Calculated properties

According to r2SCAN+rVV10, one adsorbed Rh atom on an Au(100) substrate (remark: functionals disagree on its spin) has a shortest distance to an Au atom at the transition state of the lowest-barrier hop of 2.54 Å, a transition-state height above the clean surface's topmost atom, for the lowest-barrier hop of 1.90 Å, a q_Bader(TS), lowest-barrier hop of 0.22 e and a magnitude of the Hirshfeld atomic spin population N↑ − N↓ of the adatom at the easiest hop's saddle point of 1.35 Bohr magnetons.